With HSE06 on r²SCAN geometries, we obtain for a Ga atom (bonded to 5 O; 3.96 Å from the defect) at an O vacancy (charge 0; the missing O was bonded to 1 In, 1 Ga and 1 Zn; nearest metals Ga at 1.5 Å, In at 1.9 Å, Zn at 3.0 Å, Zn at 3.4 Å and Zn at 3.7 Å) in amorphous InGaZnO4 of low density (5.24 g/cm³) (remark: such values missed their lab check; a learned potential made the glass) a ⁷¹Ga C_Q of -21.7 MHz.
Calculations on a Ga atom (bonded to 4 O; to 5 O without the defect; 3.41 Å from the defect) at an O vacancy (charge 0; the missing O was bonded to 3 Ga; nearest metals Ga at 1.3 Å, Ga at 1.8 Å, Ga at 1.9 Å, Ga at 3.2 Å and Ga at 3.4 Å) in amorphous Ga2O3 with HSE06 on r²SCAN geometries (remark: such values missed their lab check; a learned potential made the glass; includes a lasting rearrangement of the glass; the sign means little, as η is near 1) yield a ⁷¹Ga C_Q of -20.8 MHz.